HSE06 run on amorphous InGaZnO4 (cooled at 3 K/ps), O vacancy (charge +1; the missing O was bonded to 2 In and 1 Zn; nearest metals Zn at 1.9 Å, In at 2.0 Å, In at 2.0 Å, Ga at 3.3 Å and Zn at 3.6 Å) (remark: not checked against measurements; a learned potential made the glass) finished: energy with respect to the mean of the two adjacent charge states (positive means this state is never stable) = 0.78 eV
HSE06 run on amorphous In-Ga-Zn oxide (In:Ga:Zn = 1:3:2), O vacancy holding one H (charge 0; as H on metal; the missing O was bonded to 2 In and 1 Ga; nearest metals In at 1.7 Å, In at 2.0 Å, Ga at 2.2 Å, Zn at 3.4 Å and Zn at 3.5 Å) (remark: not checked against measurements; a learned potential made the glass) finished: energy with respect to the mean of the two adjacent charge states (positive means this state is never stable) = 1.00 eV
HSE06 run on a-InGaZnO (In:Ga:Zn = 1:1:2), O vacancy (charge +1; the missing O was bonded to 2 In and 2 Zn; nearest metals Zn at 2.0 Å, In at 2.1 Å, In at 2.3 Å, Zn at 2.4 Å and In at 3.2 Å) (remark: not checked against measurements; a learned potential made the glass) finished: energy with respect to the mean of the two adjacent charge states (positive means this state is never stable) = 0.93 eV
HSE06 run on amorphous In-Ga-O with In:Ga = 1:2, O vacancy (charge +1; the missing O was bonded to 1 In and 3 Ga; nearest metals In at 2.0 Å, Ga at 2.1 Å, Ga at 2.2 Å, Ga at 2.4 Å and Ga at 3.1 Å) (remark: not checked against measurements; a learned potential made the glass) finished: energy with respect to the mean of the two adjacent charge states (positive means this state is never stable) = 0.78 eV
HSE06 run on amorphous Ga-Zn-O with Ga:Zn = 5:1, O vacancy (charge +1; the missing O was bonded to 2 Ga and 1 Zn; nearest metals Ga at 1.6 Å, Ga at 1.7 Å, Zn at 2.2 Å, Ga at 2.9 Å and Ga at 3.2 Å) (remark: not checked against measurements; a learned potential made the glass) finished: energy with respect to the mean of the two adjacent charge states (positive means this state is never stable) = 0.97 eV
HSE06 run on amorphous Ga-Zn oxide (Ga:Zn = 1:5), O vacancy (charge +1; the missing O was bonded to 1 Ga and 2 Zn; nearest metals Zn at 1.5 Å, Zn at 1.8 Å, Ga at 2.9 Å, Zn at 3.0 Å and Zn at 3.5 Å) (remark: not checked against measurements; a learned potential made the glass; it may ionize in a larger cell) finished: energy with respect to the mean of the two adjacent charge states (positive means this state is never stable) = 0.54 eV
HSE06 run on amorphous In-Ga oxide (In:Ga = 1:5), O vacancy holding two H (charge +1; as two H on metals; the missing O was bonded to 1 In and 3 Ga; nearest metals Ga at 2.1 Å, Ga at 2.3 Å, In at 2.3 Å, Ga at 2.9 Å and In at 3.6 Å) (remark: not checked against measurements; a learned potential made the glass; the structure isn't a minimum in HSE06) finished: energy with respect to the mean of the two adjacent charge states (positive means this state is never stable) = 1.83 eV
HSE06 run on amorphous Ga-Zn-O with Ga:Zn = 1:1, O vacancy (charge +1; the missing O was bonded to 3 Ga; nearest metals Ga at 1.8 Å, Ga at 2.0 Å, Ga at 2.1 Å, Zn at 3.3 Å and Zn at 3.6 Å) (remark: not checked against measurements; a learned potential made the glass) finished: energy with respect to the mean of the two adjacent charge states (positive means this state is never stable) = 0.90 eV
HSE06 run on a-InGaZnO (In:Ga:Zn = 3:2:1), O vacancy holding one H (charge 0; as H on metal; the missing O was bonded to 1 Ga and 3 Zn; nearest metals Zn at 1.7 Å, Ga at 1.8 Å, Zn at 2.0 Å, In at 3.2 Å and Ga at 3.5 Å) (remark: not checked against measurements; a learned potential made the glass) finished: energy with respect to the mean of the two adjacent charge states (positive means this state is never stable) = 1.57 eV
HSE06 run on a-InGaZnO (In:Ga:Zn = 2:1:3), O vacancy (charge +1; the missing O was bonded to 1 In and 2 Zn; nearest metals Zn at 1.6 Å, In at 2.0 Å, Zn at 2.5 Å, Zn at 3.3 Å and Zn at 3.4 Å) (remark: not checked against measurements; a learned potential made the glass; the structure isn't a minimum in HSE06; it may ionize in a larger cell) finished: energy with respect to the mean of the two adjacent charge states (positive means this state is never stable) = 0.90 eV
HSE06 run on amorphous In-Ga-Zn oxide (In:Ga:Zn = 1:2:1), O vacancy holding one H (charge 0; as H on metal; the missing O was bonded to 1 In, 1 Ga and 1 Zn; nearest metals In at 2.0 Å, Zn at 2.1 Å, Ga at 2.5 Å, Ga at 3.2 Å and Zn at 3.5 Å) (remark: not checked against measurements; a learned potential made the glass) finished: energy with respect to the mean of the two adjacent charge states (positive means this state is never stable) = 1.09 eV
HSE06 run on a-InGaZnO (In:Ga:Zn = 2:3:1), O vacancy (charge +1; the missing O was bonded to 1 In, 1 Ga and 1 Zn; nearest metals Ga at 1.7 Å, Zn at 2.0 Å, In at 2.1 Å, In at 3.2 Å and Zn at 3.5 Å) (remark: not checked against measurements; a learned potential made the glass) finished: energy with respect to the mean of the two adjacent charge states (positive means this state is never stable) = 0.22 eV
HSE06 run on a-InGaZnO (In:Ga:Zn = 1:3:6), O vacancy (charge +1; the missing O was bonded to 1 In, 2 Ga and 1 Zn; nearest metals Ga at 1.7 Å, Zn at 2.2 Å, In at 2.6 Å, Ga at 2.8 Å and Ga at 3.1 Å) (remark: not checked against measurements; a learned potential made the glass) finished: energy with respect to the mean of the two adjacent charge states (positive means this state is never stable) = 0.67 eV
HSE06 run on amorphous In-Ga-Zn oxide (In:Ga:Zn = 2:1:1), O vacancy (charge +1; the missing O was bonded to 1 In, 1 Ga and 1 Zn; nearest metals Ga at 1.6 Å, In at 2.3 Å, Zn at 2.6 Å, Ga at 3.4 Å and Zn at 3.5 Å) (remark: not checked against measurements; a learned potential made the glass) finished: energy with respect to the mean of the two adjacent charge states (positive means this state is never stable) = 0.77 eV
HSE06 run on a-InGaZnO (In:Ga:Zn = 1:4:1), O vacancy (charge +1; the missing O was bonded to 1 In and 2 Ga; nearest metals In at 1.6 Å, Ga at 2.6 Å, Ga at 3.1 Å, Zn at 3.3 Å and Ga at 3.4 Å) (remark: not checked against measurements; a learned potential made the glass) finished: energy with respect to the mean of the two adjacent charge states (positive means this state is never stable) = 0.75 eV
HSE06 run on amorphous Ga-Zn-O with Ga:Zn = 2:1, O vacancy (charge +1; the missing O was bonded to 1 Ga and 2 Zn; nearest metals Zn at 1.5 Å, Ga at 2.0 Å, Zn at 2.8 Å, Ga at 3.0 Å and Zn at 3.1 Å) (remark: not checked against measurements; a learned potential made the glass) finished: energy with respect to the mean of the two adjacent charge states (positive means this state is never stable) = 0.83 eV
HSE06 run on amorphous In-Ga-O with In:Ga = 1:1, O vacancy holding one H (charge 0; as H on metal; the missing O was bonded to 1 In and 2 Ga; nearest metals In at 1.6 Å, Ga at 2.0 Å, Ga at 2.7 Å, Ga at 3.5 Å and In at 3.7 Å) (remark: not checked against measurements; a learned potential made the glass) finished: energy with respect to the mean of the two adjacent charge states (positive means this state is never stable) = 1.15 eV
HSE06 run on amorphous In-Ga-O with In:Ga = 2:1, O vacancy (charge +1; the missing O was bonded to 1 In and 2 Ga; nearest metals Ga at 2.0 Å, In at 2.1 Å, Ga at 2.6 Å, Ga at 2.9 Å and In at 3.6 Å) (remark: not checked against measurements; a learned potential made the glass; the structure isn't a minimum in HSE06; it may ionize in a larger cell) finished: energy with respect to the mean of the two adjacent charge states (positive means this state is never stable) = 0.28 eV
HSE06 run on amorphous Ga2O3, O vacancy (charge +1; the missing O was bonded to 3 Ga; nearest metals Ga at 1.8 Å, Ga at 2.1 Å, Ga at 3.0 Å, Ga at 3.2 Å and Ga at 3.3 Å) (remark: not checked against measurements; a learned potential made the glass) finished: energy with respect to the mean of the two adjacent charge states (positive means this state is never stable) = 1.20 eV
HSE06 run on a-InGaZnO (In:Ga:Zn = 4:2:3), O vacancy (charge +1; the missing O was bonded to 1 In, 1 Ga and 1 Zn; nearest metals Ga at 1.7 Å, In at 2.3 Å, Zn at 2.4 Å, In at 2.9 Å and Zn at 3.2 Å) (remark: not checked against measurements; a learned potential made the glass; it may ionize in a larger cell) finished: energy with respect to the mean of the two adjacent charge states (positive means this state is never stable) = 0.52 eV
HSE06 run on amorphous In-Ga-O with In:Ga = 3:1, O vacancy (charge +1; the missing O was bonded to 1 In and 2 Ga; nearest metals Ga at 1.7 Å, In at 2.1 Å, Ga at 2.1 Å, Ga at 3.2 Å and In at 3.2 Å) (remark: not checked against measurements; a learned potential made the glass) finished: energy with respect to the mean of the two adjacent charge states (positive means this state is never stable) = 0.60 eV
HSE06 run on amorphous Ga-Zn oxide (Ga:Zn = 1:2), O vacancy (charge +1; the missing O was bonded to 1 Ga and 2 Zn; nearest metals Ga at 1.7 Å, Zn at 2.0 Å, Zn at 2.3 Å, Ga at 3.2 Å and Ga at 3.5 Å) (remark: not checked against measurements; a learned potential made the glass) finished: energy with respect to the mean of the two adjacent charge states (positive means this state is never stable) = 0.81 eV
HSE06 run on amorphous In-Zn-O with In:Zn = 1:5, O vacancy (charge +1; the missing O was bonded to 2 In and 2 Zn; nearest metals Zn at 2.0 Å, In at 2.3 Å, Zn at 2.5 Å, In at 2.9 Å and Zn at 3.3 Å) (remark: not checked against measurements; a learned potential made the glass; it may ionize in a larger cell) finished: energy with respect to the mean of the two adjacent charge states (positive means this state is never stable) = 0.11 eV
HSE06 run on a-InGaZnO (In:Ga:Zn = 3:1:2), O vacancy holding one H (charge 0; as H on metal; the missing O was bonded to 3 In and 1 Ga; nearest metals Zn at 1.7 Å, Ga at 1.8 Å, In at 2.5 Å, Zn at 2.9 Å and Zn at 3.5 Å) (remark: not checked against measurements; a learned potential made the glass) finished: energy with respect to the mean of the two adjacent charge states (positive means this state is never stable) = 1.89 eV
HSE06 run on a-InGaZnO (In:Ga:Zn = 3:1:1), O vacancy (charge +1; the missing O was bonded to 4 In; nearest metals In at 2.1 Å, In at 2.2 Å, In at 2.6 Å, In at 2.6 Å and In at 3.7 Å) (remark: not checked against measurements; a learned potential made the glass; the structure isn't a minimum in HSE06; it may ionize in a larger cell) finished: energy with respect to the mean of the two adjacent charge states (positive means this state is never stable) = 0.66 eV
HSE06 run on amorphous In-Zn-O with In:Zn = 5:1, O vacancy (charge +1; the missing O was bonded to 3 In and 1 Zn; nearest metals In at 1.7 Å, Zn at 2.4 Å, In at 2.7 Å, In at 2.9 Å and In at 2.9 Å) (remark: not checked against measurements; a learned potential made the glass; it may ionize in a larger cell) finished: energy with respect to the mean of the two adjacent charge states (positive means this state is never stable) = 0.60 eV